Ga4Te2SeS, sheet by HSE06@PBE => computed VBM–CBM gap 2.24 eV